Simulation summary

We ran vdW-DF2 on MgZn$_2$SSe$_2$ (Cmc2$_1$) and found that its atomic volume is 25.4 Å^3/atom.
We ran SOGGA on TiTaMo2O6 (R3) (on the lattice of TiVMo2O6) and found that its electronic density of states near the Fermi level (within about 0.2 eV) is 0.682 states/eV per atom.
As measured, Rb2LiYCl6 (Fm-3m) has a = 10.344 Å (elpasolite (cubic K2NaAlF6 type), powder X-ray diffraction). When Rb$_2$LiYCl$_6$ (rubidium lithium yttrium chloride) (Fm$\bar{3}$m) is calculated with hybrid DFT (HSE06), the unit-cell edge length a is 10.40 Å, the crystallographic density D$_x$ is 2.832 g/cm³ and the avg. NN distance r$_{NN}$ is 2.804 Å.
When ordered Cd$_{0.6}$Zn$_{0.4}$S (R3m) is calculated with DFT (PBEsol) (remark: doubtful), the one-third of the trace of the high-frequency dielectric tensor is 6.344 and the zero-frequency electronic refractive index (directional average) is 2.519.
We ran SevenNet-l3i5 (machine-learned potential) on CuBTeSe (Cc) and found that its atomic volume is 19.4 Å^3/atom.
We ran DD-PBE0 on CdZn$_2$STe$_2$ (I$\bar{4}$m2) and found that its calculated smallest valence-to-conduction band gap at the same k-point is 1.639 eV.
We ran hybrid DFT (HSE06) on intermetallic Mo$_2$CuAl$_9$ (P312) and found that its electronic density of states near the Fermi level (within about 0.4 eV) is 0.396 states/eV per atom.
When BaFe$_2$Sb$_2$ (barium iron antimonide) (I4/mmm) is calculated with hybrid DFT (HSE06) (remark: not the ground state; doubtful: it includes the strain energy of another functional's geometry), the formation enthalpy is -0.31 eV per atom.